DFT results

[SOGGA] trigonal LaNiO6I (space group No. 149), (11-20) face, t_film = 5.2 Å (remark: doubtful: it includes the strain energy of another functional's geometry): surface energy γ = 0.81 J/m^2
[PBEsol] tetragonal CaRh2Si2 (space group No. 139), Si-site Ga, 1-in-10 replacement: substitutional energy = 0.70 eV
[HSE06] 413 MAX phase Ti4AlN3: calculated electronic gap between occupied and empty levels = 0.000 eV
[r2SCAN] Mn3Al2B2 (space group Cmmm), (100) surface, 5.7 Å film: work function φ = 4.20 eV
[r2SCAN] tetragonal Ti2Co2Cu (space group No. 127), (100) face, t_film = 6.7 Å: average nearest-neighbor distance ⟨d_NN⟩ = 2.412 Å, distance between the top and bottom atomic planes of the slab = 5.293 Å, shortest nearest-neighbor distance = 2.309 Å
[r2SCAN+D3(BJ)] trigonal InGa3Te3S (space group No. 156): a-axis length = 4.027 Å, lattice constant c = 16.78 Å
[PBEsol] cubic NpB12 (space group No. 225), (001) face, t_film = 11.1 Å: density of states within about 0.2 eV of the Fermi energy = 0.550 states/eV per atom, spin polarisation of the electronic states near the Fermi level = 45.16 %
[r2SCAN] rhombohedral LiYbS2 (space group No. 166), S-site Te, 1-in-14 replacement: density of states within about 0.4 eV of the Fermi energy = 2.777 states/eV per atom
[PBEsol] MgZnSe2 (space group P3m1): calculated maximum bandgap in the neighbourhood of the Fermi energy = 1.571 eV, calculated electronic gap between occupied and empty levels = 1.571 eV
[PBEsol] TiAu8 (space group I4/mmm), neutral Au vacancy (next to 11 Au and 1 Ti), 27-atom cell: density of states within about 0.4 eV of the Fermi energy = 0.695 states/eV per atom
[r2SCAN] trigonal Y6GaSb2 (space group No. 157), neutral Sb vacancy defect, 27-site supercell: mean radial shift ⟨Δr⟩ of the defect's first neighbours (negative if inward) = 0.028 Å, largest displacement magnitude among host-lattice atoms = 0.197 Å
[HISS] tetragonal Pb4CdS5 (space group No. 87), (001) face, t_film = 11.7 Å: ionization potential = 5.11 eV
[PBEsol] rhombohedral Pt3Au2 (space group No. 166): mean atomic volume = 15.7 A^3/atom
[LDA] tetragonal NbMo2 (space group No. 139), (001) face, t_film = 14.3 Å: density of states within about 0.2 eV of the Fermi energy = 1.167 states/eV per atom
[PBEsol] monoclinic Ca2CuF8 (space group No. 12), (100) face, t_film = 8.9 Å: maximum local spin moment = 0.501 μ_B
[MACE-MPA-0+D3(BJ) (machine-learned potential)] triclinic Ca2AlGaO5 (space group No. 1): v_t (polycrystal) = 4.258 km s⁻¹, Θ_D (elastic) = 620.2 K
[PBEsol+DMFT] tetragonal MoMn2Al (space group No. 123), (110) face, t_film = 8.3 Å: largest paramagnetic-state d-shell local moment at long times = 1.758 μ_B, largest instantaneous d-shell magnetic moment = 2.591 μ_B, quasiparticle mass enhancement = 2.768
[PBEsol] tetragonal MgBeGe2P4 (space group No. 82): formation energy from the elements = -0.24 eV atom⁻¹
[B3LYP] orthorhombic CaMn2NAs (space group No. 63), neutral As-on-N antisite, 30-site supercell: calculated maximum bandgap in the neighbourhood of the Fermi energy = 1.728 eV, calculated electronic gap between occupied and empty levels = 1.728 eV, total magnetic moment per cell = 0.000 μ_B, maximum local spin moment = 3.687 μ_B
[r2SCAN+SOC] orthorhombic Ta2CN (space group No. 36), (110) face, t_film = 12.4 Å: work function φ = 2.97 eV
[vdW-DF2] tetragonal Ba2Cu2CoO2S2 (space group No. 139), neutral Cu vacancy defect, 36-site supercell (remark: doubtful): spin polarisation of the electronic states near the Fermi level = -55.99 %
[rVV10] trigonal MoVS3Se (space group No. 156), vanadium-site W (next to 6 S), 1-in-6 replacement: a-axis length = 3.250 Å, lattice constant c = 24.84 Å, average distance from the impurity site to the 6 nearest atoms = 2.426 Å, relative variation of the volume per atom = 0.041 %
[r2SCAN] orthorhombic LaLuSc2O6 (space group No. 44), Sc-site Hf, 1-in-6 replacement: a-axis length = 5.747 Å, unit-cell parameter b = 8.027 Å, lattice constant c = 5.591 Å, average distance from the impurity site to the 6 nearest atoms = 2.082 Å, relative variation of the volume per atom = 0.918 %
[HSE06] Ca5ZnO6 (space group C2/m): calculated bandgap energy = 5.13 eV